Computed values

r²SCAN predicts that Ti2Mn4AlSi (P4/mmm) has a ρ of 5.75 g/cm3, an E_compound − E_competing phases of 61 meV atom⁻¹, an E_coh of 4.16 eV atom⁻¹ and an electronic density of states at the Fermi level N(E_F) of 0.66 per eV per atom.

r²SCAN predicts that RbNiO2 (Cmce) has a shear modulus G of 14 GPa and an E of 37 GPa.

r²SCAN gives SrIrIn (P4/nmm) a magnetization M of 0.00 Bohr magnetons per atom.

r²SCAN predicts that Hf2Ta3Sn4 (Fmmm) (spin polarization neglected) has an atomic volume of 21.3 Å^3/atom.

r²SCAN gives PdTiO4 (I41md) (no spin) a formation energy from the elements of -1.86 eV atom⁻¹.

r2SCAN+rVV10 predicts that Hf2WO7 (P21) has a calculated E_g^dir of 3.49 eV.

r2SCAN+rVV10 predicts that ZnInSbPo (R3m) has a magnetization M of 0.00 Bohr magnetons per atom.

r²SCAN gives Be19SiN10S2 (P63/mmc) a ρ of 2.66 g/cm3 and an E_coh of 5.01 eV atom⁻¹.

r²SCAN predicts that lithium nitridoferrate(III) (Ibam) has a ρ of 3.35 g/cm3 and an E_coh of 3.58 eV atom⁻¹.

r²SCAN gives indium metal (P6/mmm) (spin polarization neglected) a formation energy from the elements of 0.01 eV atom⁻¹.

r²SCAN gives Fe4Ge3 (C2/m) (remark: the magnetic order is undecided) a magnetization M of 0.03 Bohr magnetons per atom.

r2SCANh predicts that BaVRuH6 (Cc) has an atomic volume of 11.6 Å^3/atom.